Simulation summary

gaseous BeMe, name: methylberyllium by binary-encounter-Bethe (BEB) theory on G0W0 levels//ωB97X-D3(BJ) (remark: not checked against measurements) → electron-impact ionisation rate coefficient for Maxwellian electrons at kT = 2 eV 4e-16 m³/s, electron-impact ionisation rate coefficient for Maxwellian electrons at kT = 3 eV 2.3e-15 m³/s, electron-impact ionisation rate coefficient for Maxwellian electrons at kT = 5 eV 1.2e-14 m³/s, electron-impact ionisation rate coefficient for Maxwellian electrons at kT = 10 eV 4.9e-14 m³/s